DFT results

## Ag1 Cu2 Pd3 (P4/mmm), neutral Ag_Cu center, supercell of 24 atoms
HSE results
density of states within about 0.4 eV of the Fermi energy: 0.358 states/eV per atom

## α-Fe
WC results
density of states within about 0.4 eV of the Fermi energy: 0.944 states/eV per atom
spin polarization ratio near the Fermi energy: 36.10 %
maximum local spin moment: 2.119 μB
experiment: ordered moment = 2.18 μB (for Fe, spin moment, 3d plus 4s, neutron diffraction)

## Al8 Rh1 Y2 (P4/mmm), Zn_Al center (site 3 of 3), doped with 12.5% zinc
optPBE-vdW results
density of states within about 0.4 eV of the Fermi energy: 0.301 states/eV per atom

## Cr1 Pt12 Ti3 (P4/mmm), Hf_Ti center (site 2 of 2), 1 out of 6
r²SCAN results
density of states within about 0.4 eV of the Fermi energy: 0.560 states/eV per atom
spin polarization ratio near the Fermi energy: 30.63 %
cell spin magnetic moment: 7.143 μB
maximum local spin moment: 3.530 μB

## Nb2 S8 Ta1 W1 (Pmm2), O_S center (next to 1 Nb and 2 Ta), 1 out of 16
HSE06+D3(BJ) results
density of states within about 0.4 eV of the Fermi energy: 0.312 states/eV per atom

## LaCuO3 (R-3c), Mn substituting for Cu, 1 in 8
r²SCAN results
density of states within about 0.4 eV of the Fermi energy: 0.107 states/eV per atom
spin polarization ratio near the Fermi energy: 43.96 %
cell spin magnetic moment: 1.994 μB
maximum local spin moment: 2.718 μB

## Mo2 Nb1 Se4 Te2, 2D sheet
r2SCAN+rVV10 results
remark: doubtful: the cell's symmetry or starting geometry may have kept it from a lower structure
density of states within about 0.4 eV of the Fermi energy: 0.441 states/eV per atom

## Se8 Sn1 Ta1 Ti2 (P3m1)
r²SCAN results
density of states within about 0.4 eV of the Fermi energy: 0.331 states/eV per atom

## Co2 Ir1 Ti1 (P4/mmm)
GGA-PBEsol results
density of states within about 0.4 eV of the Fermi energy: 1.147 states/eV per atom

## BaLa2Se3 (P-3m1), neutral La-on-Ba antisite, 24-atom cell
GGA-PBEsol results
density of states within about 0.4 eV of the Fermi energy: 0.541 states/eV per atom

## Ni5 Pd1 Se8 (I-4m2)
MGGAC results
density of states within about 0.4 eV of the Fermi energy: 0.573 states/eV per atom

## Ga3AlN3As (Cm)
GGA-PBEsol results
remark: doubtful: it relaxed to a cell whose proportions differ from the given one's by over 8%
density of states within about 0.4 eV of the Fermi energy: 0.053 states/eV per atom

## Al1 In5 (Fmmm)
r2SCAN+SOC results
density of states within about 0.4 eV of the Fermi energy: 0.415 states/eV per atom

## ordered Si1.5Ge0.5C (P-4m2), neutral F_i center, supercell of 48 atoms
GGA-PBEsol results
density of states within about 0.4 eV of the Fermi energy: 0.172 states/eV per atom

## ordered Ta7Si0.5Ge0.5 (Cmmm)
GGA-PBEsol results
density of states within about 0.4 eV of the Fermi energy: 0.948 states/eV per atom
alloy formation enthalpy from the I4/mmm parent compounds Ta7Ge and Ta7Si: 0.226 meV per atom

## Ir1 O2 (Pa-3)
revTPSS results
remark: doubtful: the average over energy may be far from the value at the Fermi level itself, and can even change the other way
density of states within about 0.4 eV of the Fermi energy: 0.625 states/eV per atom

## Ag4 Cu4 O5 P1 (P2/c), intermediate pair
GGA-PBEsol results
density of states within about 0.4 eV of the Fermi energy: 0.325 states/eV per atom
pairwise interaction energy ΔE_int (positive = repulsive): 0.861 eV

## Al3 Mo1 Ti4 (Cm), neutral Ti_Al center (next to 3 Al, 2 Mo and 7 Ti), supercell of 32 atoms
HSE results
density of states within about 0.4 eV of the Fermi energy: 0.580 states/eV per atom

## Al1 In2 Sb3 (P1)
GGA-PBEsol results
density of states within about 0.4 eV of the Fermi energy: 0.398 states/eV per atom

## 2H-NbS2 (P63/mmc), Ge_Nb center, 1 out of 8
GFN1-xTB (tight binding) results
remark: doubtful: it relaxed to a cell whose proportions differ from the given one's by over 8%
density of states within about 0.4 eV of the Fermi energy: 0.944 states/eV per atom

## L12 Pt3Sn
vdW-DF-cx results
density of states within about 0.4 eV of the Fermi energy: 0.341 states/eV per atom

## NbMo3 (Fm-3m), Mn substituting for Mo (next to 8 Mo), 16.7% Mn
vdW-DF3-opt2 results
remark: doubtful: the average over energy may be far from the value at the Fermi level itself, and can even change the other way
density of states within about 0.4 eV of the Fermi energy: 0.712 states/eV per atom

## TaS2, As substituting for S in a sheet, 4.17% As
r²SCAN results
remark: doubtful: the cells may differ in a second way, such as a distortion that only some of them made, so their differences needn't come from the stated change
density of states within about 0.4 eV of the Fermi energy: 0.555 states/eV per atom

## Ta2Mo2S7Te (P3m1)
HSE06+D3(BJ) results
density of states within about 0.4 eV of the Fermi energy: 0.306 states/eV per atom

## Nb1 O8 Ti1 W2 (Pmmm), neutral V_W center (site 2 of 2), supercell of 36 atoms
GGA-PBEsol results
density of states within about 0.4 eV of the Fermi energy: 0.442 states/eV per atom

## Hf3 In1 Zr3 (P63/m), Ge_In center, 1 out of 4
MS1 results
density of states within about 0.4 eV of the Fermi energy: 0.960 states/eV per atom

## Co3 Sc2 Zr1 (P-3m1), neutral Co_Zr center, supercell of 36 atoms
r2SCAN+rVV10 results
density of states within about 0.4 eV of the Fermi energy: 0.415 states/eV per atom
spin polarization ratio near the Fermi energy: 29.71 %
cell spin magnetic moment: 12.75 μB
maximum local spin moment: 2.206 μB

## ordered Ta0.875Nb0.125N (P-6m2)
HSE12s results
density of states within about 0.4 eV of the Fermi energy: 0.123 states/eV per atom
alloy formation enthalpy from the P63/mmc parent compounds NbN and TaN: -2.684 meV per atom

## Cu1 Ga2 Sc1 (Cmcm), Au_Cu center, 1 out of 8
HSE results
density of states within about 0.4 eV of the Fermi energy: 0.304 states/eV per atom

## C5 Nb1 Ta2 Ti2 (R-3m), neutral V_Ti center, supercell of 40 atoms
r2SCAN+SOC results
density of states within about 0.4 eV of the Fermi energy: 0.263 states/eV per atom

## Ir4 La2 Sb3 Sc1 (C222), Cu_Ir center (site 1 of 3), 1 out of 12
r2SCAN+rVV10 results
density of states within about 0.4 eV of the Fermi energy: 0.564 states/eV per atom

## ordered Sn0.25Ge0.75 (I-42d), neutral V_Sn center, supercell of 32 atoms
GGA-PBEsol results
density of states within about 0.4 eV of the Fermi energy: 0.248 states/eV per atom